DFT results

[RPBE//rev-vdW-DF2] reaction NbBr5(g) + 2 SiHCl3(g) + 9/2 H2(g) → NbSi2(s) + 5 HBr(g) + 6 HCl(g) (remark: this method missed its lab check, putting depositions too far uphill): electronic reaction energy = 6.11 eV, reaction free energy with each gas at 1 bar (200 °C) = 3.64 eV, reaction free energy with each gas at 1 bar (300 °C) = 3.14 eV, reaction free energy with each gas at 1 bar (400 °C) = 2.66 eV
[r2SCAN] ferroelectric lithium niobate [R3c], carbon atom occupying an oxygen lattice site: Bader charge of the C atom (defect charge +4) = 1.24 e, Bader charge of the C atom (defect charge -2) = -1.46 e
[ωB97M-V//r2SCAN+rVV10] δ-ZnCl2(100), reaction Zn* + 2 Cl* + CH3OH(g) → Zn vacancy + ZnCl(OCH3)(g) + HCl(g) at a top Zn atom (originally bonded to 4 Cl), 1.82 nm² cell (remark: r2SCAN+rVV10 missed its lab check on which materials etch): overall reaction energy per atom removed = 3.60 eV
[ωB97M-V/SMD//B3LYP-D4] oxidation of the Si–C bond in low-k OSG (modeled as a Si(OSiH₃)₃-CH₃ cluster) by H₂O₂ in water, reactants plus 3 explicit H2O, etchant conc. 1 M, multistep oxidative route (remark: this method missed its lab check; in ωB97M-V/SMD it lies below a neighboring minimum, so is no barrier from that side): Gibbs energy of the first transition state relative to the separated reactants (Si-O forms and 2 H transfers, 25 °C) = 104.2 kJ/mol
[DD-r2SCAN] diamond cubic silicon, substitutional scandium impurity, spin state with total moment 1 μB for defect charge 0 and 0 μB for defect charge -1: transition level above valence band (0/-1) = 0.36 eV, transition level below conduction band (0/-1) = 0.79 eV
[r2SCAN] the midpoint of the slip by 1/6[11-2] on (111) in a random fcc Ag0.75Au0.25 alloy, without segregation (remark: rough): expansion normal to the fault = 0.08 Å
[unimolecular rate theory on PBE0-D3(BJ)] gaseous Ni(Me-amd)2, 10 Pa in 100 Pa of N2, Me-amd: N,N'-dimethylacetamidinate (remark: the same calculation in ωB97M-V missed its lab check on main-group rates; the fastest channel needs a change of spin, so may be far slower): log10 of an upper bound on the total one-step unimolecular decomposition rate in s⁻¹ (100 °C) = -17.0, log10 of an upper bound on the total one-step unimolecular decomposition rate in s⁻¹ (200 °C) = -8.8, log10 of an upper bound on the total one-step unimolecular decomposition rate in s⁻¹ (300 °C) = -3.4, log10 of an upper bound on the total one-step unimolecular decomposition rate in s⁻¹ (400 °C) = 0.4, temperature at which an upper bound on the total one-step unimolecular decomposition rate reaches 0.01 s⁻¹ = 335 °C
[ωB97M-V//r2SCAN+rVV10] Ti(OMe)4 adsorbed on fluorinated α-Al2O3(0001), with 15.3 bridging F per nm², coverage 0.73 × 10¹⁴ cm⁻², molecular state (remark: not checked against measurements; counts from the monomer, though the vapour can be largely dimers): adsorption energy (negative if bound) = -0.59 eV
[r2SCAN+rVV10] tetragonal (P42/nmc) ZrO2 with Be on 3.12% of the cation sites and compensating vacancies on 1.56% of the O sites, clamped to the polar phase's (001) plane at +2% biaxial strain, in its own lowest orientation, one quasi-random Zr31BeO63 cell (remark: the tetragonal cell is distorted, and is tetragonal only on average): effective coordination number of Be = 3.9, mean bond length of Be = 1.677 Å, effective coordination number of Zr = 6.0, mean bond length of Zr = 2.133 Å, effective coordination number of O = 3.0, mean bond length of O = 2.111 Å
[PBE0-D3(BJ)//ωB97X-D3(BJ)] gas-phase dissociative ionization e⁻ + SnMe3(vinyl) → SnMe3 + C2H3⁺ + 2 e⁻ (remark: not checked against measurements): thermochemical threshold energy at 0 K = 11.90 eV
[r2SCAN+rVV10] clean Cu(111), surface Cu atom (bonded to 9 Cu, and to N of the adsorbate; 0.1 Å above the adsorbate-free surface's top heavy atom; one of 2 alike) beside intact adsorbed Me2NNH2, coverage = 1.14/nm2: shortest bond length Cu-Cu = 2.51 Å, longest bond length Cu-Cu = 2.59 Å, bond length Cu-N (to the adsorbate) = 2.22 Å
[CCSD(T)//ωB97X-D3(BJ)] gas-phase dissociative ionization e⁻ + SbH2(NMe2) → SbH(NMe2)⁺ + H + 2 e⁻ (remark: not checked against measurements): thermochemical threshold energy at 0 K = 9.30 eV
[HSE06] monoclinic gallium oxide, silicon atom occupying a gallium lattice site, 4i Wyckoff site, 4 O neighbours, mean distance 1.85 Å (remark: this method missed its lab check): highest stable charge = 1 e, lowest stable charge = 0.00 e
[scalar-relativistic r2SCAN] single gas-phase pair of neutral C and K atoms, lowest-energy electronic state found: energy of the next electron configuration found above the lowest (0.1 Å apart) = 0.92 eV, energy of the next electron configuration found above the lowest (1.6 Å apart) = 0.60 eV, energy of the next electron configuration found above the lowest (1.8 Å apart) = 0.48 eV
[harmonic transition-state theory on optB88-vdW//rev-vdW-DF2] SiC_ad → Cad + Si_ad on the (110) surface of Mo (remark: the same calculation in rev-vdW-DF2 missed its lab check on barriers): log10 of the forward rate constant in s⁻¹ (200 °C) = 9.7, log10 of the forward rate constant in s⁻¹ (300 °C) = 10.3, log10 of the forward rate constant in s⁻¹ (400 °C) = 10.7, log10 of the backward rate constant in s⁻¹ (300 °C, per site at unit coverages) = 7.5
[r2SCAN ΔSCF] bixbyite indium oxide, carbon–nitrogen complex (C_O–N_O), charge +3, atom: N with 1 C at 1.29 Å and 3 In at 2.22 to 2.42 Å, part of the defect (remark: such values missed their lab check): core-level N 1s binding-energy shift (relative to N on O's site at charge -1) = 3.46 eV, initial-state part of the N 1s shift (relative to N on O's site at charge -1) = 2.70 eV, final-state (screening) part of the N 1s shift (relative to N on O's site at charge -1) = 0.76 eV
[r2SCAN ΔSCF on r2SCAN+rVV10 geometries] clean W(110), O atom (bonded to C, and to W of the surface) of intact adsorbed CO, coverage = 0.88/nm2 (remark: its lab check passed, but had no case like this): core-level O 1s binding energy (from the Fermi level, calibrated to one measured line) = 530.97 eV
[HSE06 on r2SCAN geometries] non-crystalline In–Ga–Zn oxide with [In]:[Ga]:[Zn] = 1:3:2, Ga atom (bonded to 4 O; 2.81 Å from the defect) at an O vacancy holding one H (charge +1; as H on metal; the missing O was bonded to 1 In and 2 Ga; nearest metals Ga at 1.8 Å, In at 2.1 Å, Ga at 2.8 Å, Ga at 3.2 Å and Ga at 3.2 Å) (remark: such values missed their lab check; a learned potential made the glass): quadrupole coupling C_Q of ⁷¹Ga = -10.8 MHz
[PBEsol on HSE06 geometries] α-quartz silica, iron atom occupying a silicon lattice site, charge -1, spin 5/2, about C2 symmetry, nucleus: O with 2 Si at 1.61 to 1.63 Å, 4.31 Å from the atom with the most spin, mean of 2 alike: isotropic ¹⁷O hyperfine coupling a = -0.47 MHz, axial ¹⁷O hyperfine coupling b (A∥ = a + 2b) = -0.32 MHz, quadrupole coupling eQVzz/h of ¹⁷O = -4.79 MHz, net spin on the atom (in its Voronoi cell) = 0.008 electrons
[r2SCAN-D4/SMD//B3LYP-D4] the aqueous cleavage of the Ge-H bond of Ge(GeH3)(OH)2-H (a cluster model of germanium) by F⁻, 3 further explicit waters, etchant at 1 mol/L, associative path (remark: this method missed its lab check; the change with temperature is unreliable; ωB97M-V's barriers for Ge and SiGe are far above those from measured etch rates): log10 of the Eyring rate per bond in s⁻¹ (80 °C, 1 mol/L of etchant) = -7.0
[harmonic transition-state theory on RPBE//rev-vdW-DF2] the reaction SiCl* + H* → HCl* + Si* on Si-terminated TiSi(210) (axes b < c < a) (remark: only an estimate, as no saddle converged): log10 of the forward rate constant in s⁻¹ (200 °C, per site at unit coverages) = -2.9, log10 of the forward rate constant in s⁻¹ (300 °C, per site at unit coverages) = -0.1, log10 of the forward rate constant in s⁻¹ (400 °C, per site at unit coverages) = 1.8, log10 of the backward rate constant in s⁻¹ (300 °C, per site at unit coverages) = 5.7
[r2SCAN] stack of pseudomorphic Si0.75Ge0.25 on Si(001), interface ID: 2 (remark: not checked against measurements): conduction band offset (CBM of Si less that of Si0.75Ge0.25) = -0.05 eV
[ωB97M-V//ωB97X-D3(BJ)] gas-phase dissociative electron attachment e⁻ + Al(nBu)Cl2 → AlCl2 + nBu⁻ (remark: not checked against measurements): thermochemical threshold energy at 0 K = 3.56 eV
[r2SCAN-D4//ωB97X-D3(BJ)] gaseous GeEtCl, name: chloro(ethyl)germanium (remark: not checked against measurements): vertical ionization energy = 8.62 eV, adiabatic ionization energy = 8.27 eV, vertical electron affinity = 0.98 eV, adiabatic electron affinity = 1.19 eV, anion vertical detachment energy = 1.33 eV